DFT results

We ran r²SCAN+rVV10 on Hf$_3$Zr$_3$N$_8$ (space group R3) and found that its computed band gap is 1.14 eV.